According to hybrid DFT (HSE06), the (110) facet of SrHfPd$_2$ (space group P4/mmm, #123) (9.6 Å film) has a density of states N(E) averaged over approximately E$_F$ ± 0.2 eV of 0.485 states/eV per atom.
At the HSEsol level, the (110) facet of Hf$_3$Mn$_2$Pd (space group P4/mmm, #123) (9.0 Å film) shows a density of states N(E) averaged over approximately E$_F$ ± 0.2 eV of 0.456 states/eV per atom and a degree of spin polarisation around E$_F$ of 4.90 %.
At the PBEsol+D3(BJ) level, the (101) facet of LuPb$_2$ (space group I4/mmm, #139) (10.9 Å film) (remark: doubtful) shows a density of states N(E) averaged over approximately E$_F$ ± 0.2 eV of 0.837 states/eV per atom.
According to optB88-vdW, the (101) surface of Ir2NiO6 (space group P42/mnm) (8.0 Å film) has a density of states N(E) averaged over approximately E$_F$ ± 0.2 eV of 0.552 states/eV per atom, a degree of spin polarisation around E$_F$ of -13.31 % and a largest local spin magnetic moment μ$_{spin}$ of 0.489 Bohr magnetons.
According to DFT (r2SCAN), the (0001) facet of VCo$_3$ (space group P6$_3$/mmc, #194) (6.0 Å film) (remark: doubtful) has a density of states N(E) averaged over approximately E$_F$ ± 0.2 eV of 0.765 states/eV per atom, a degree of spin polarisation around E$_F$ of -78.28 % and a largest local spin magnetic moment μ$_{spin}$ of 1.762 Bohr magnetons.
According to DFT-PBEsol, the (100) surface of TaNb6 (space group I4/mmm) (4.9 Å film) has a density of states N(E) averaged over approximately E$_F$ ± 0.2 eV of 0.890 states/eV per atom.
At the r2SCAN+rVV10 level, the (100) facet of TiPtNiZn (space group I$\bar{4}$m2, #119) (7.6 Å film) shows a density of states N(E) averaged over approximately E$_F$ ± 0.2 eV of 0.718 states/eV per atom.
According to r2SCAN+SOC, Ba$_3$Sr$_2$Pd (space group Immm, #71) has a density of states N(E) averaged over approximately E$_F$ ± 0.2 eV of 0.956 states/eV per atom.
According to DFT (LDA), the (100) facet of ScAu$_3$ (space group Pmmn, #59) (9.6 Å film) has a density of states N(E) averaged over approximately E$_F$ ± 0.2 eV of 0.492 states/eV per atom.
According to optB88-vdW, the (010) facet of SrRhBi (space group P2$_1$/m, #11) (4.5 Å film) has a density of states N(E) averaged over approximately E$_F$ ± 0.2 eV of 0.933 states/eV per atom.
At the DFT-PBEsol level, the (10$\bar{1}$0) facet of Cu$_2$FeAlO$_4$ (space group P$\bar{3}$m1, #164) (7.3 Å film) (remark: doubtful: the run may have ended in a false, metastable or unconverged electronic or spin state) shows a density of states N(E) averaged over approximately E$_F$ ± 0.2 eV of 0.294 states/eV per atom, a degree of spin polarisation around E$_F$ of -89.50 % and a largest local spin magnetic moment μ$_{spin}$ of 2.471 Bohr magnetons.
According to DFT-PBEsol, the (100) facet of CrRh$_3$ (space group I4/mmm, #139) (7.5 Å film) has a density of states N(E) averaged over approximately E$_F$ ± 0.2 eV of 1.466 states/eV per atom, a degree of spin polarisation around E$_F$ of 16.93 % and a largest local spin magnetic moment μ$_{spin}$ of 2.588 Bohr magnetons.
At the HISS level, ScMo$_5$ (space group Cmmm, #65) shows a density of states N(E) averaged over approximately E$_F$ ± 0.2 eV of 0.415 states/eV per atom.
According to hybrid DFT (HSE06), the (311) surface of Au3Cu (space group Pm-3m) (7.2 Å film) has a density of states N(E) averaged over approximately E$_F$ ± 0.2 eV of 0.221 states/eV per atom.
According to SOGGA, the (11-20) surface of AgCuZn2 (space group R-3m) (5.5 Å film) (remark: doubtful) has a density of states N(E) averaged over approximately E$_F$ ± 0.2 eV of 0.322 states/eV per atom.
At the hybrid DFT (HSE06) level, the (001) facet of Nb$_2$Ni$_7$ (space group C2/m, #12) (5.9 Å film) (remark: doubtful) shows a density of states N(E) averaged over approximately E$_F$ ± 0.2 eV of 0.522 states/eV per atom.
According to BEEF-vdW, the (100) facet of BaPdSn$_3$ (space group I4mm, #107) (7.3 Å film) has a density of states N(E) averaged over approximately E$_F$ ± 0.2 eV of 0.531 states/eV per atom.
At the r2SCAN+SOC level, the (001) facet of Pd$_6$AuZn$_2$ (space group Fmmm, #69) (12.0 Å film) shows a density of states N(E) averaged over approximately E$_F$ ± 0.2 eV of 0.551 states/eV per atom.
According to DFT-PBEsol, Ti$_2$CAs (space group R$\bar{3}$m, #166) has a density of states N(E) averaged over approximately E$_F$ ± 0.2 eV of 0.773 states/eV per atom, a mean Fermi velocity ⟨v$_F$⟩ of 2.981 10⁵ m/s, a G$_{VRH}$ of 44.72 GPa, a Hill-averaged Young's modulus of 123.5 GPa, a C11 of 219.1 GPa and a C12 of 176.0 GPa.
At the HSEsol level, the (001) surface of Zr3CoBi (space group P21/m) (13.9 Å film) shows a density of states N(E) averaged over approximately E$_F$ ± 0.2 eV of 0.677 states/eV per atom.
According to r2SCAN+rVV10, CoPt$_4$Cu$_5$ (space group P$\bar{1}$, #2) has a density of states N(E) averaged over approximately E$_F$ ± 0.2 eV of 0.569 states/eV per atom, a degree of spin polarisation around E$_F$ of -28.73 % and a largest local spin magnetic moment μ$_{spin}$ of 2.270 Bohr magnetons.
At the vdW-DF-cx level, the (110) facet of Y$_5$PtTe$_4$ (space group I4/mmm, #139) (8.9 Å film) shows a density of states N(E) averaged over approximately E$_F$ ± 0.2 eV of 0.714 states/eV per atom.
According to r2SCAN+D3(BJ), MgHf$_4$In$_5$ (space group P4/mmm, #123) has a density of states N(E) averaged over approximately E$_F$ ± 0.2 eV of 0.460 states/eV per atom.
According to WC, the (101) facet of NbAu$_2$Zn$_3$ (space group P4/mmm, #123) (11.1 Å film) has a density of states N(E) averaged over approximately E$_F$ ± 0.2 eV of 0.545 states/eV per atom.